Within PBEsol, diffusion of the Al self-interstitial along the Σ5 (310)[001] symmetric tilt grain boundary in θ-CuAl2 (remark: not checked against measurements; may depend on the cell's width; the defect's lowest form includes an antisite, and might come apart) is found to have a lowest-direction migration energy relative to bulk of 0.16 eV and a migration barrier in the easiest direction minus the bulk's, plus the segregation energy of -0.82 eV.